DFT results

1. tetragonal MnCoZn<sub>4</sub> [No. 123], uniaxial ε_[100] = -3%, ε<sub>⊥</sub> = 0: PBEsol DOS within ~0.2 eV of E<sub>F</sub> 0.561 states/eV per atom, largest local spin magnetic moment μ<sub>spin</sub> 2.558 Bohr magnetons, strain-induced change in total energy 7.458 meV atom⁻¹, uniaxial stress (tension positive) -6.689 GPa
2. tetragonal ordered Zr<sub>2</sub>Ge<sub>0.5</sub>Si<sub>0.5</sub> [No. 97], ε<sub>biax</sub> = -4.5% in the (100) plane, all other strains zero: r2SCAN DOS within ~0.2 eV of E<sub>F</sub> 0.407 states/eV per atom, strain-induced change in total energy 87.20 meV atom⁻¹, avg. in-plane stress (+ = tension) -17.43 GPa
3. trigonal Ga<sub>4</sub>N<sub>3</sub>As [No. 156], under biaxial strain of -1.5% in the (10-10) plane: PBEsol DOS within ~0.2 eV of E<sub>F</sub> 0.122 states/eV per atom, avg. in-plane stress (+ = tension) -3.652 GPa
4. rhombohedral BaAl<sub>2</sub>As<sub>2</sub> [No. 166]: PBEsol DOS within ~0.2 eV of E<sub>F</sub> 0.099 states/eV per atom
5. tetragonal Sc<sub>3</sub>Mn<sub>2</sub>Zn [No. 123]: PBEsol DOS within ~0.2 eV of E<sub>F</sub> 1.226 states/eV per atom, degree of spin polarisation around E<sub>F</sub> -65.41 %, isotropic shear modulus μ (Hill approximation) 37.97 GPa, VRH Young's modulus 99.03 GPa, elastic stiffness coefficient c<sub>11</sub> 124.5 GPa, elastic stiffness coefficient c<sub>12</sub> 63.90 GPa
6. monoclinic VPt<sub>2</sub>Se<sub>4</sub>Te<sub>2</sub> [No. 12]: HSE06 DOS within ~0.2 eV of E<sub>F</sub> 0.207 states/eV per atom, degree of spin polarisation around E<sub>F</sub> 12.75 %, largest local spin magnetic moment μ<sub>spin</sub> 1.901 Bohr magnetons
7. Zr3IrZnNiAl3 [P-6]: TPSS DOS within ~0.2 eV of E<sub>F</sub> 0.403 states/eV per atom
8. As5P3 [P3m1], +3% uniaxial strain along [11-20], other dimensions held: rVV10 DOS within ~0.2 eV of E<sub>F</sub> 0.147 states/eV per atom, strain-induced change in total energy 7.267 meV atom⁻¹, uniaxial stress (tension positive) 2.993 GPa